Computed values

When TiNbMnRu (F-43m, no. 216) is calculated with DFT-r2SCAN, the unit-cell parameter a is 6.133 Å, the mass per unit volume is 8.547 g/cm³, the mean nearest-neighbour distance is 2.655 Å and the minimum interatomic distance is 2.655 Å.
When Fe3Co (P4/nmm, no. 129) is calculated with DFT-PBEsol, the density of states N(E) averaged over approximately EF ± 0.4 eV is 0.767 states/eV per atom, the degree of spin polarisation around EF is -4.63 % and the highest spin magnetic moment among all atomic sites is 2.619 μB.
When the (11-20) face of TiTaCN (R3m, no. 160) (6.1 Å thin film) is calculated with SevenNet-l3i5 (machine-learned potential), the surface energy γ is 2.47 J/m².
We ran HSEsol on a slab cut parallel to the (10-10) plane of Zr8NO2 (with a thickness of about 12 Å, orientation given in the ordered crystal's own axes) and found that its density of states N(E) averaged over approximately EF ± 0.2 eV is 0.618 states/eV per atom.
We ran DFT-PBEsol on an arsenic-on-phosphorus substitution (AsP) (site 2 of 4) in In5AlP4Sb2 (P1, no. 1) (sublattice concentration 1/8) and found that its substitution energy E_sub is 0.03 eV.
We ran PBEsol+SOC on a manganese-on-cobalt substitution (MnCo) in Sr2CoTaO6 (Fm-3m, no. 225) (sublattice concentration 1/4) (remark: doubtful: the moment doesn't fit the electron count, so bands are partly filled on this k-mesh) and found that its net spin magnetisation per cell is 3.423 μB, its highest spin magnetic moment among all atomic sites is 2.653 μB and its largest single-atom μ_orb (magnitude) is 0.026 μB.
When a neutral cobalt vacancy (VCo) in Ba2LaCo2TaO8 (P4/mmm, no. 123) (28-atom supercell) is calculated with N12-SX, the net spin magnetisation per cell is 7.001 μB and the highest spin magnetic moment among all atomic sites is 2.452 μB.
When Ti3ZnAl (C2/c, no. 15) is calculated with HISS, the density of states N(E) averaged over approximately EF ± 0.4 eV is 0.610 states/eV per atom.
We ran DFT-r2SCAN on a calcium-on-magnesium substitution (CaMg) in SrMg2AuGa (I4mm, no. 107) (sublattice concentration 1/10) and found that its unit-cell parameter a is 4.498 Å, its c-axis length is 12.09 Å, its average distance from the dopant site to its 8 nearest neighbors is 3.106 Å and its atomic volume change ΔΩ/Ω0 is 2.455 %.
When Pb3GeTe12 (I4/mmm, no. 139) is calculated with DFT-r2SCAN, the density of states N(E) averaged over approximately EF ± 0.4 eV is 0.407 states/eV per atom.
When PtNi5Al6 (Pmmm) is calculated with SOGGA11, the density of states N(E) averaged over approximately EF ± 0.4 eV is 0.442 states/eV per atom.
We ran SevenNet-l3i5 (machine-learned potential) on CaYIrZn (C2) and found that its cell volume per atom is 23.4 Å3/atom.
We ran MN12-SX on K5F4Cl (R-3m, no. 166) and found that its theoretical maximum gap around the Fermi energy is 5.382 eV and its theoretical occupied-unoccupied gap is 5.382 eV.
We ran DFT-r2SCAN on a slab cut parallel to the (001) plane of MoCo2 (~8 Å slab cut parallel to the {0001} planes of the hexagonal parent structure) (remark: doubtful) and found that its electron work function is 4.72 eV.
We ran DFT-PBEsol on rock-salt TiC (Fm-3m, no. 225) and found that its density of states N(E) averaged over approximately EF ± 0.4 eV is 0.163 states/eV per atom.
When a neutral lead vacancy (VPb) in Zr5Pb3O (P63/mcm, no. 193) (pure-element reservoirs, 36-atom supercell) is calculated with r2SCAN-L (remark: doubtful: it includes the strain energy of another functional's geometry), the energy of formation is 2.31 eV.